formula  space group  system  functional  remark  result
MnNi3  I4/mmm, #139  (100)-oriented surface, 8.8 Å film  r2SCAN  -  magnetization M 1.50 Bohr magnetons per atom
AgW6  C2/m, #12  (110)-oriented surface, 8.1 Å film  HSE06  doubtful: it includes the strain energy of another functional's geometry  E_surf 3.58 J/m2